First-principles data

Formula; Space group; System; Functional; Result; lab value
NiPd; P63/mmc, no. 194; -; GGA-PBE; lowest optical phonon at the zone centre (negative if imaginary) 69.66 cm⁻¹; -
Li2CrF6; P42/mnm, no. 136; -; PET-OMat-S (machine-learned potential); lowest optical phonon at the zone centre (negative if imaginary) 67.68 cm⁻¹; -
PtSi; P213, no. 198; -; GGA-PBE; lowest optical phonon at the zone centre (negative if imaginary) 51.24 cm⁻¹; -
HfSi5C6; P3m1, no. 156; -; PET-OMAD-S (machine-learned potential); lowest optical phonon at the zone centre (negative if imaginary) -71.25 cm⁻¹; -
InAlO3; Cm; -; MACE-MPA-0 (machine-learned potential); lowest optical phonon at the zone centre (negative if imaginary) 75.18 cm⁻¹; -
1T-ZrS2; -; on the lattice of ZrSe2; PBE+D3(BJ); lowest optical phonon at the zone centre (negative if imaginary) 141.2 cm⁻¹; -
MgBrI; P3m1, no. 156; +1.6% uniaxial strain along [11-20], other dimensions held; PET-MAD-S 1.6+D3(BJ) (machine-learned potential); lowest optical phonon at the zone centre (negative if imaginary) 79.11 cm⁻¹; -
HfZrNbN3; I4mm, no. 107; -; PET-MAD-S 1.6 (machine-learned potential); lowest optical phonon at the zone centre (negative if imaginary) 94.86 cm⁻¹; -
ordered Sn0.5Si0.5O2; Cmmm, no. 65; -; GGA-PBEsol; "lowest optical phonon at the zone centre (negative if imaginary) 134.9 cm⁻¹; mean electronic relative permittivity 4.078; long-wavelength refractive index (mean over directions) 2.019"; -
TaS2; -; two-dimensional (2D) nanosheet, +2% biaxial strain in its plane; GGA-PBEsol; lowest optical phonon at the zone centre (negative if imaginary) 217.4 cm⁻¹; -
BaAl2TiO6; R32, no. 155; -; SevenNet-l3i5 (machine-learned potential); lowest optical phonon at the zone centre (negative if imaginary) -305.1 cm⁻¹; -
1T-TiSe2; P-3m1; -; PBE+D3(BJ); lowest optical phonon at the zone centre (negative if imaginary) 140.1 cm⁻¹; -
YNbO4; Cmmm, no. 65; at 1.5 GPa; GGA-PBEsol; lowest optical phonon at the zone centre (negative if imaginary) -171.2 cm⁻¹; -
ordered AlAs0.5P0.5; R3m, no. 160; -; PBEsol+D3(BJ); lowest optical phonon at the zone centre (negative if imaginary) 80.80 cm⁻¹; -
β-MoGe2; -; +1% biaxial strain in the (001) plane; GGA-PBEsol; lowest optical phonon at the zone centre (negative if imaginary) 179.8 cm⁻¹; -
Bi2SeTe2; -; sheet; LDA; lowest optical phonon at the zone centre (negative if imaginary) 42.31 cm⁻¹; -
HfSn3O8; Pmmm; +3% biaxial strain in the (010) plane; GGA-PBEsol; lowest optical phonon at the zone centre (negative if imaginary) 63.06 cm⁻¹; -
Cd2AsCl; R3m; +2.4% biaxial strain in the (0001) plane; PET-OMAD-S (machine-learned potential); lowest optical phonon at the zone centre (negative if imaginary) 29.31 cm⁻¹; -
TiN; -; -1.5% biaxial strain in the (001) plane; LDA; lowest optical phonon at the zone centre (negative if imaginary) 532.6 cm⁻¹; -
LiTaS3; R3c; -; GGA-PBE; lowest optical phonon at the zone centre (negative if imaginary) 47.62 cm⁻¹; -
Zr3Co3Ge2Si; P-6, no. 174; -; SevenNet-0 (machine-learned potential); lowest optical phonon at the zone centre (negative if imaginary) 85.97 cm⁻¹; -
Pb2CGe; P63mc, no. 186; -; PET-OMat-S (machine-learned potential); lowest optical phonon at the zone centre (negative if imaginary) 21.62 cm⁻¹; -
Fe3Si; Pm-3m, no. 221; on the lattice of Fe3Ge; GGA-PBEsol; lowest optical phonon at the zone centre (negative if imaginary) 196.4 cm⁻¹; -
Zn4SSe2Te; P3m1, no. 156; -; GGA-PBE; lowest optical phonon at the zone centre (negative if imaginary) 36.19 cm⁻¹; -
PtHg2; P4/mmm, no. 123; +3% uniaxial strain along [110]; GGA-PBEsol; lowest optical phonon at the zone centre (negative if imaginary) 49.35 cm⁻¹; -
CaMgCl4; C2/m; -; PBE+D3(BJ); lowest optical phonon at the zone centre (negative if imaginary) 80.82 cm⁻¹; -
SnCdS2; P4/mmm, no. 123; +1% uniaxial strain along [100]; GGA-PBEsol; lowest optical phonon at the zone centre (negative if imaginary) 49.49 cm⁻¹; -
CdCu3O4; Pm-3m, no. 221; -; revPBE; lowest optical phonon at the zone centre (negative if imaginary) 101.0 cm⁻¹; -
CaI2; Pnnm, no. 58; +0.8% uniaxial strain along [010]; r²SCAN; "lowest optical phonon at the zone centre (negative if imaginary) 31.54 cm⁻¹; mean electronic relative permittivity 3.550; long-wavelength refractive index (mean over directions) 1.884"; unstrained CaI2 (P-3m1): refractive index 1.8 (at 410 nm)
hcp Co; -; at 10 GPa; MEAM (force field); lowest optical phonon at the zone centre (negative if imaginary) 164.8 cm⁻¹; -
LuYO3; P3m1, no. 156; -; GGA-PBEsol; lowest optical phonon at the zone centre (negative if imaginary) 120.6 cm⁻¹; -
InScS3; P63/mmc, no. 194; -; SevenNet-0 (machine-learned potential); lowest optical phonon at the zone centre (negative if imaginary) 39.52 cm⁻¹; -